Simulation summary

formula	space group	case	functional	phonon-limited resistivity at 77 K by Ziman's formula in r2SCAN, with any correction for spin-orbit coupling [μΩ cm]
BaPt3Zn2	#65	-	the Boltzmann equation for a metal (r2SCAN, scaled by Ziman's formula, with PBEsol's spin-orbit correction)	6.87
Ag3LiMg3Pt	#166	spin-orbit: if heavy	the Boltzmann equation for a metal (r2SCAN, scaled by Ziman's formula, with PBEsol's spin-orbit correction)	2.31
Au2CsIn3	#166	spin-orbit: if heavy	the Boltzmann equation for a metal (r2SCAN, scaled by Ziman's formula, with PBEsol's spin-orbit correction)	6.40
La2In2BiSb3	Pm	spin-orbit: if heavy	the Boltzmann equation for a metal (r2SCAN, scaled by Ziman's formula, with PBEsol's spin-orbit correction)	9.96
Br4OOsTl	#12	-	the Boltzmann equation for a metal (r2SCAN, scaled by Ziman's formula, with PBEsol's spin-orbit correction)	14.34
ScTe2	#164	spin-orbit: if heavy	the Boltzmann equation for a metal (r2SCAN, scaled by Ziman's formula, with PBEsol's spin-orbit correction)	10.77
BiRbTe4Y4	#160	spin-orbit: if heavy	the Boltzmann equation for a metal (r2SCAN, scaled by Ziman's formula, with PBEsol's spin-orbit correction)	13.54
C4Hf3Zr	#65	-	the Boltzmann equation for a metal (r2SCAN, scaled by Ziman's formula, with PBEsol's spin-orbit correction)	1.05
IrLi2	#191	spin-orbit: if heavy	the Boltzmann equation for a metal (r2SCAN, scaled by Ziman's formula, with PBEsol's spin-orbit correction)	0.72
Pt3RhW2	#8	-	the Boltzmann equation for a metal (r2SCAN, scaled by Ziman's formula, with PBEsol's spin-orbit correction)	2.64
TaVN	P4/nmm	spin-orbit: if heavy	the Boltzmann equation for a metal (r2SCAN, scaled by Ziman's formula, with PBEsol's spin-orbit correction)	1.43
Pd5Ag3Au4	P-4m2	spin-orbit: if heavy	the Boltzmann equation for a metal (r2SCAN, scaled by Ziman's formula, with PBEsol's spin-orbit correction)	0.72